{"formula": "tetragonal V4Co5Sb5", "sg": "I-4", "case": "evaluated at temperature T = 300 K", "xc": "DFT-r2SCAN", "phonon thermal conductivity [W m-1 K-1]": 12, "isotopically pure lattice thermal conductivity [W m-1 K-1]": 12, "lattice thermal conductivity of a polycrystal with 100 nm grains [W m-1 K-1]": 5.8, "lattice thermal diffusivity [mm²/s]": 5.5, "isochoric heat capacity per unit volume [MJ/(m³ K)]": 2.25, "C_v-weighted anharmonic phonon linewidth as % of frequency": 0.51}
{"formula": "CaTeO3", "sg": "P21", "case": "at 300 K", "xc": "DFT-r2SCAN", "lattice thermal conductivity κ_L in the a direction [W m-1 K-1]": 0.71, "lattice thermal conductivity κ_l in the b direction [W m-1 K-1]": 1.2, "lattice thermal conductivity along the c axis [W m-1 K-1]": 1.3}
{"formula": "monoclinic Au2Ga2Se3S", "sg": "C2", "case": "evaluated at temperature T = 600 K", "xc": "DFT-r2SCAN", "lattice thermal conductivity κ_L in the a direction [W m-1 K-1]": 0.50, "lattice thermal conductivity κ_l in the b direction [W m-1 K-1]": 0.50, "lattice thermal conductivity along the c axis [W m-1 K-1]": 0.33}
{"formula": "trigonal SrPt2O6", "sg": "P-31m", "case": "evaluated at temperature T = 300 K", "xc": "DFT-r2SCAN", "remark": "metallic, and in good metals electrons carry most of the heat; the lattice part leaves out scattering by electrons, so may be too high", "phonon thermal conductivity [W m-1 K-1]": 7.3, "isotopically pure lattice thermal conductivity [W m-1 K-1]": 7.3, "lattice thermal conductivity of a polycrystal with 100 nm grains [W m-1 K-1]": 5.2, "lattice thermal diffusivity [mm²/s]": 3.2, "isochoric heat capacity per unit volume [MJ/(m³ K)]": 2.25, "C_v-weighted anharmonic phonon linewidth as % of frequency": 1.3}
{"formula": "Ca3Mg2Fe(CO3)6", "sg": "P-1", "case": "at 300 K", "xc": "r2SCAN+U", "lattice thermal conductivity κ_L in the a direction [W m-1 K-1]": 4.7, "lattice thermal conductivity κ_l in the b direction [W m-1 K-1]": 4.3, "lattice thermal conductivity along the c axis [W m-1 K-1]": 4.3}
{"formula": "Li8TaNb7O24", "sg": "R3", "case": "at 600 K", "xc": "DFT-r2SCAN", "lattice thermal conductivity κ_L in the a direction [W m-1 K-1]": 2.1, "lattice thermal conductivity κ_l in the b direction [W m-1 K-1]": 2.1, "lattice thermal conductivity along the c axis [W m-1 K-1]": 2.5}
{"formula": "monoclinic lithium gadolinium tetraphosphate (LiGdP4O12)", "sg": "C2/c", "case": "evaluated at temperature T = 600 K", "xc": "DFT-r2SCAN", "phonon thermal conductivity [W m-1 K-1]": 1.7, "isotopically pure lattice thermal conductivity [W m-1 K-1]": 1.7, "lattice thermal conductivity of a polycrystal with 100 nm grains [W m-1 K-1]": 1.5, "lattice thermal diffusivity [mm²/s]": 0.61, "isochoric heat capacity per unit volume [MJ/(m³ K)]": 2.81, "C_v-weighted anharmonic phonon linewidth as % of frequency": 3.9}
{"formula": "monoclinic KLaSiS4", "sg": "P2_1", "case": "evaluated at temperature T = 300 K", "xc": "r2SCAN+rVV10", "phonon thermal conductivity [W m-1 K-1]": 0.77, "isotopically pure lattice thermal conductivity [W m-1 K-1]": 0.79, "lattice thermal conductivity of a polycrystal with 100 nm grains [W m-1 K-1]": 0.66, "lattice thermal diffusivity [mm²/s]": 0.53, "isochoric heat capacity per unit volume [MJ/(m³ K)]": 1.45, "C_v-weighted anharmonic phonon linewidth as % of frequency": 3.9}